* reaction MoI* + H* → Mo* + HI* on Mo(321): harmonic transition-state theory on optB88-vdW//rev-vdW-DF2 (remark: the same calculation in rev-vdW-DF2 missed its lab check on barriers; no saddle, and the path may rise further) log10 of the forward rate constant in s⁻¹ at 200 °C, per site at unit coverages -13.6, log10 of the forward rate constant in s⁻¹ at 300 °C, per site at unit coverages -8.8, log10 of the forward rate constant in s⁻¹ at 400 °C, per site at unit coverages -5.4
* reaction Ru(C2H5)(Cp)* → Ru(C2H5)* + (Cp)* on Ru(10-11): harmonic transition-state theory on r²SCAN+rVV10//rev-vdW-DF2 (remark: the same calculation in rev-vdW-DF2 missed its lab check on barriers; the barrier may be far too high, as the path may not begin at the reactant's lowest pose) log10(k1/s⁻¹), forward step, T = 200 °C 4.9, log10(k1/s⁻¹), forward step, T = 300 °C 6.2, log10(k1/s⁻¹), forward step, T = 400 °C 7.1, log10 of the reverse rate coefficient in s⁻¹ per surface site at 300 °C, for unit coverages of the reacting species -0.2